amorphous Al2O3 surface with an OH density of 7.2 nm⁻², Mo(CO)6 adsorbed on a full inhibitor layer of pyridine (bound by pyridine → pyridine*; 0.9 per nm²), cell footprint 1.11 nm², gas pressure set to 10 Pa by transition-state theory on ωB97M-V//r²SCAN+rVV10 (remark: not checked against measurements; one patch of a glass that a learned potential made; the slab has a lower form; with estimated vibrations) → base-10 logarithm of the equilibrium fractional coverage of the intact adsorbate at 250 °C, without reactions -4.3
nickel monosilicide (Pnma), (011) surface, outer planes as cut: Si2/Si2/Ni2/Ni2 at depths of 0.0/1.0/1.7/2.1 Å, axes: 5.2 × 3.4 × 5.6 Å by optB88-vdW//rev-vdW-DF2 (remark: not checked against measurements; the surface reconstructs far from this termination) → workfunction 4.63 eV; vs lab value: NiSi (Pnma): work function = 4.82 eV
amorphous In-Ga-O with In:Ga = 3:1, O atom (bonded to 4 In at 2.14 to 2.19 Å), defect-free, melt-quenched sample 3 by r²SCAN with semicore states (remark: such values missed their lab check; a learned potential made the glass) → nuclear quadrupole coupling constant C_Q of ¹⁷O -1.31 MHz
clean (110) surface of molybdenum, reaction [O]* + Mo(CO)6 → [O]Mo(CO)5* + CO at a full inhibitor layer of butanoic acid (bound by nPrCOOH → C4H7O* + O* + ½ H2; 3.9 per nm²), 1.54 nm² of surface per supercell by r²SCAN+rVV10 (remark: not checked against measurements; the separated products may be too high) → reaction energy between isolated reactants and isolated products 0.71 eV
amorphous Si40C44H60 (SiC:H, [H] = 42 at.%), reaction Si-CH3 + NH3 → Si-NH2 + CH4 of one molecule with one Si-CH3 bond, at one 1.86 Å bond picked for a low product, with the attacked Si bonded to 4 C, and the leaving C to 3 H and 1 Si at angles of 107°, 113° and 114° to the bond by rev-vdW-DF2 on r²SCAN+rVV10 geometries (remark: the same calculation in r2SCAN+rVV10 missed its lab check on reaction energies; the glass is a bond-switching model) → reaction energy E_rxn (w.r.t. the isolated molecule and bare glass, by-product outgassed, negative if downhill) -0.77 eV
Ga single atom + V_S(top) + V_S(bottom), nearest pair, in free-standing 1T-PtS2 monolayer, where the adatom comes to rest by r²SCAN+rVV10 → QB(Ga) 0.53 e, μ_Ga (Hirshfeld) 0.02 μB, total spin moment of the cell 1 μB, d_min(Ga–Pt) 2.72 angstrom
Ni2Si thermal ALD (Ni(PF3)4 → Si2Cl6 → H2) on Ni-terminated delta-Ni2Si(100) (b < a < c), doses: 10 Pa for 2 s then 100 Pa for 10 s then 100 Pa for 10 s, with 5 s purges by a mean-field microkinetic model on rev-vdW-DF2 (worse than guessing on published processes) (remark: this model missed its lab check; growth from the precursor alone may be false; unlimited, CVD-like growth from an endless supply of gas) → net growth per cycle (GPC) of Ni at 400 °C 0.29 atoms/nm², net growth per cycle (GPC) of Si at 400 °C 0.14 atoms/nm²
gaseous InF3(C2H4), name: (ethylene)trifluoroindium by ωB97X-D3(BJ) → centre-to-ligand In–F distance 1.943 angstrom, centre-to-ligand In–C distance 2.633 angstrom, smallest C2H4-In-F angle 94 degrees, largest C2H4-In-F angle 100 degrees, F-In-F bond angle (min.) 118 deg, ∠(F–In–F)_max 119 deg
bare Cu(111) compared with AlN(0001) terminated on its top Al atoms by NH2 (three sites in four) and NH3 (one site in four), initial uptake of HfCl4 after the inhibitor 3-hexyne (100 Pa; a full layer wherever it stays), at 10 Pa precursor by transition-state theory on rev-vdW-DF2//r²SCAN+rVV10 (no better than guessing on published processes) (remark: this method missed its lab check on sticking probabilities; first steps on ideal surfaces, not a film's selectivity; the limits are for a further step that takes 1 s or no time; this approach missed its lab check on selectivity; uptake on Cu(111) is rough) → lower estimate of log10 of the relative uptake rate, Cu(111) vs. AlN, at T = 150 °C -8.0, lower estimate of log10 of the relative uptake rate, Cu(111) vs. AlN, at T = 250 °C -12.0, lower estimate of log10 of the relative uptake rate, Cu(111) vs. AlN, at T = 350 °C -8.9, upper limit of log10 of the uptake rate on Cu(111) over that on AlN at 150 °C 0.8, upper limit of log10 of the uptake rate on Cu(111) over that on AlN at 250 °C -0.9, upper limit of log10 of the uptake rate on Cu(111) over that on AlN at 350 °C 2.1
8-formula-unit anatase TiO2 cell containing 4 La_Ti and 2 oxygen vacancies (V_O), most stable configuration found, cell and ions fully relaxed, P21/c symmetry, ideal anatase axes (a ≤ b) by r²SCAN+rVV10 (remark: not checked against measurements; the anatase cell is probably only metastable; the anatase cell is partly reconstructed) → lattice parameter a 3.740 angstrom, lattice constant b 4.030 angstrom, length of lattice vector c 11.834 angstrom, V_cell/Z 44.16 Å3, maximum absolute deviation of the lattice angles α, β, γ from 90° 8.0 deg
bond scission of adsorbed CH3N(CH)CH3 that gives CH3N(CH)CH2* and H* on iridium (111) by rev-vdW-DF2 → breaking C-H bond distance at the TS 1.42 angstrom, rigid-slab imaginary frequency at the first-order saddle point, given as a positive number 781 cm⁻¹, net atomic Bader charges summed over the adsorbate in the transition state -0.10 e, zero-point energy correction to the forward activation energy -0.15 eV
bare monoclinic HfO2(-111), C atom (bonded to 2 H, N and C; one of 3 alike) of intact adsorbed Hf(NEtMe)4, coverage 0.76 per nm² by PBEsol ΔSCF on r²SCAN+rVV10 geometries (remark: not checked against measurements) → ΔBE(C 1s) vs. gas-phase TEMAHf (reference C bonded to 2 H, N and C) -0.30 eV
the aqueous cleavage of the Ga-P bond of GaCl2(H2O)-PH2 (a cluster model of GaP) by H3PO4, 3 further explicit waters, etchant at 1 mol/L, an alternative to the lowest path found, a path on which the metal first binds the new group by r²SCAN-D4/SMD//B3LYP-D4 (remark: this method missed its lab check; the metal has fewer neighbors than in many solids, so may react far more easily than its film; the metal may hold too few waters; ωB97M-V's barriers on metals are below measured ones) → overall free-energy barrier ΔG‡ (25 °C, largest climb from the reactants or any earlier minimum) 30.5 kJ/mol
Al replacing Ru at the coincidence heterointerface of RuAl(110) and the Ti-terminated (111) face of TiN, most stable site, one antisite atom per 1.64 nm², matched at 13:21 surface cells, rotated by 11.3°, TiN strained by 1.7% and -1.2% by r2SCAN meta-GGA (remark: an idealized interface, with no sites tried inside the TiN) → nearest-neighbour Al-Ru distance of the antisite atom 2.66 angstrom, d_min(Al-Al) from the antisite atom 2.67 angstrom, nearest-neighbour Al-Ti distance of the antisite atom 2.81 angstrom, Bader charge of the Al antisite 0.58 e, m_Al,antisite (Hirshfeld) 0.00 μB, volume of the Voronoi cell centred on the Al antisite atom 15.2 Å3
low-density amorphous structure of InGaZnO4 at 5.24 grams per cubic centimetre, In atom (with a share of the trapped electrons; neighbours O at 2.15, 2.29, 2.31 and 2.54 Å; nearest metal In at 2.86 Å; 3.44 Å from the defect) at interstitial H (charge -1; as a hydroxyl; nearest metals In at 2.6 Å, Zn at 2.6 Å, Ga at 3.0 Å, Ga at 3.0 Å and Ga at 3.1 Å) by r2SCAN meta-GGA (remark: such values missed their lab check, which had only other elements; a learned potential made the glass; metals trap two of the electrons, and in HSE06 such forms are almost never as stable as charge +1) → ¹¹⁵In C_Q -378 MHz, η (EFG) 0.78
the reaction Ru(acac)3* + O* → Ru(acac)2* + CH3C(O)2CHC(CH3)O* on Ru(10-11), acac: acetylacetonate by harmonic transition-state theory on rev-vdW-DF2 (remark: this method missed its lab check on barriers; close to its periodic image, so may depend on the cell's size; the barrier may be far too high, as the path may not begin at the reactant's lowest pose; only an estimate, as no saddle converged) → log10(kf/s⁻¹) at 200 °C, per site at unit coverages -12.2, log10(kf/s⁻¹) at 300 °C, per site at unit coverages -7.5, log10(kf/s⁻¹) at 400 °C, per site at unit coverages -4.2, lg(k_rev/s⁻¹) at 300 °C, site-normalised, unit coverages -5.2
gaseous SnH(OMe2), name: (dimethyl ether)hydridotin by ωB97M-V//ωB97X-D3(BJ) (remark: not checked against measurements) → first adiabatic ionization energy 5.94 eV
HfSiO4 (I41/amd), Si on Hf's site, charge -2, atom: O with 1 Si at 1.59 Å and 1 Hf at 2.06 Å, 2.6 Å from the defect by HSE06 ΔSCF on r²SCAN geometries (remark: such values missed their lab check) → O 1s core-level shift relative to the perfect crystal -1.88 eV
decomposition of an adsorbed C6 chain to adsorbed CCCCC and a carbon adatom on silicon-terminated Mo3Si(110), chain-C6: a chain of bare carbon atoms by r²SCAN+rVV10//rev-vdW-DF2 (remark: not checked against measurements) → ΔrE for separately adsorbed species 0.50 eV
a-InGaZnO (In:Ga:Zn = 4:1:1), Zn atom (neighbours O at 1.90, 1.96, 2.02 and 2.08 Å; nearest metal Ga at 2.93 Å; 3.48 Å from the defect) at interstitial H (charge +1; as a hydroxyl; nearest metals Zn at 2.3 Å, In at 2.6 Å, Ga at 2.7 Å, In at 2.7 Å and In at 2.9 Å) by r2SCAN meta-GGA (remark: not checked against measurements; a learned potential made the glass; includes a lasting rearrangement of the glass; without the cell's charged background, about 0.2 eV higher per unit of positive charge; with the core hole its sign may differ) → ΔEB(Zn 1s, initial state) with respect to the pristine-film Zn average 0.52 eV, initial-state ΔBE(Zn 1s) vs. the same atom without the defect 0.61 eV
α-cristobalite SiO2(101) with 4.9 single silanols per nm², surface O atom (bonded to H and Si, and to Sn of the adsorbate; 0.3 Å below the adsorbate-free surface's top heavy atom; one of 2 alike) beside intact adsorbed SnF4, coverage 0.61 per nm² by r²SCAN on r²SCAN+rVV10 geometries → ground-state QTAIM charge of O -1.45 e, final-state partial charge on O from Bader analysis, including the charge of the core hole -1.02 e, spread of the O 1s initial-state shifts across like atoms (highest minus lowest) 0.15 eV
polar orthorhombic (Pca21) ZrO2 with Ge on 6.25% of the cation sites, (111) film at -2% biaxial strain, one quasi-random Zr30Ge2O64 cell by r²SCAN+rVV10 → volume/cation 33.12 Å3, mean polar displacement of the anions from their fluorite sites 0.243 angstrom, mean in-plane stress (tensile positive) -7.9 GPa
Lu5Ir3 (P63/mcm) by r2SCAN meta-GGA → lattice parameter a 8.149 angstrom, length of lattice vector c 6.001 angstrom
AlH2–N(CH3)2 bond cleavage in adsorbed AlH2(N(CH3)2), leaving AlH2* and N(CH3)2*, on the Al/Co-terminated (110) surface of CoAl by harmonic transition-state theory on rev-vdW-DF2 (remark: this method missed its lab check on barriers) → decadic logarithm of the forward rate coefficient in s⁻¹ at 200 °C 0.4, decadic logarithm of the forward rate coefficient in s⁻¹ at 300 °C 2.2, decadic logarithm of the forward rate coefficient in s⁻¹ at 400 °C 3.5, lg(k_rev/s⁻¹) at 300 °C, site-normalised, unit coverages 9.7, reactive sticking coefficient at 300 °C (log10) 0.0
[VO2(OH)2]⁻(aq) + Cl⁻(aq) + H⁺(aq) ⇌ [VO2Cl(OH)]⁻(aq) + H2O by ωB97M-V/SMD//B3LYP-D4 with no outer waters and a literature proton hydration energy (remark: not checked against measurements, and ωB97M-V/SMD's mean absolute error on binding constants is 8.1 log units) → log_10 K (25 °C) 6.9, ΔrG° at 25 °C -39.5 kJ/mol
organosilicate glass (SiCOH) with one methyl group to three Si (modelled as Si30C10O55H30), reaction Si-CH3 + HCl → Si-Cl + CH4 of one molecule with one Si-CH3 bond, at one 1.84 Å bond picked for a low transition state, with the attacked Si bonded to 3 O and 1 C, and the leaving C to 3 H and 1 Si at angles of 110°, 111° and 112° to the bond by PBE0-D3(BJ) on r²SCAN+rVV10 geometries (remark: not checked against measurements; the glass is a bond-switching model) → energy of the unreacted molecule adjacent to the bond vs. the isolated molecule and guest-free glass -0.40 eV
nitrogen-on-oxygen substitutional defect in amorphous indium-gallium-zinc oxide (In:Ga:Zn molar ratio of 1:1:2), in place of an O atom that had two Zn neighbors at 1.92 and 1.95 Å and one In neighbor at 2.11 Å by HISS (remark: a learned potential made the glass; not checked against measurements, and a related check on crystals missed; a single hole may be bound too weakly; one site in one model; includes a lasting rearrangement of the glass) → (+1/0) charge transition level below the CBM 0.65 eV, (+1/0) charge transition level above the VBM 2.72 eV
CH3CHCCCH2 adsorbate on Ru/Si-terminated RuSi(110) in the CsCl structure by detailed balance with unit sticking on rev-vdW-DF2 (remark: this method missed its lab check on binding energies) → log₁₀ of the desorption rate coefficient in s⁻¹ at 200 °C -5.7, log₁₀ of the desorption rate coefficient in s⁻¹ at 300 °C -1.2, log₁₀ of the desorption rate coefficient in s⁻¹ at 400 °C 1.8
amorphous hydrogenated silicon nitride (SiN:H) with 20 atomic percent hydrogen (simulation cell Si44N62H26), reaction Si-H + HBr → Si-Br + H2 of one molecule with one Si-H bond, one site selected for low final-state energy, d(Si–H) = 1.48 Å, attacked Si with 1 H and 3 N neighbors, leaving H with 1 Si by r²SCAN on r²SCAN+rVV10 geometries (remark: not checked against measurements; the glass is a bond-switching model) → energy of the unreacted molecule adjacent to the bond vs. the isolated molecule and guest-free glass -0.39 eV
bilayer-stepped 4H-SiC(0001):H surface, reaction SiCl2(g) + H* → SiHCl2* (insertion in a surface bond) at a surface C atom at a step's edge, slab model with a 2.62 nm² lateral cell by r²SCAN+rVV10 (remark: not checked against measurements) → transition-state energy relative to the adsorbed state 2.05 eV, ETS − E(separated reactants) 1.63 eV, activation energy for the back reaction 2.98 eV, overall energy barrier (largest rise from any state to a later one) 2.05 eV
non-crystalline Ga2O3, O atom (bonded to 3 Ga; 3.62 Å from the defect) (the lower in coupling of 2 such) at interstitial H (charge -1; as a hydroxyl; nearest metals Ga at 2.4 Å, Ga at 2.7 Å, Ga at 2.8 Å, Ga at 2.9 Å and Ga at 3.1 Å) by LAK on r²SCAN geometries (remark: such values missed their lab check; a learned potential made the glass; metals trap two of the electrons, and in HSE06 such forms are almost never as stable as charge +1) → nuclear quadrupole coupling constant C_Q of ¹⁷O 3.76 MHz
clean Si(001)-(2×1) surface, band of the Si-H stretch of SiH bonded to three Si (one mode per cell) at the reacting site after the step BH3(g) → BH2* + H* (at the two atoms of one dimer (bare Si and bare Si)), computational cell 2.4 nm² in area by rev-vdW-DF2 (remark: the product may have lower forms) → mean bond distance of the stretching bonds 1.511 angstrom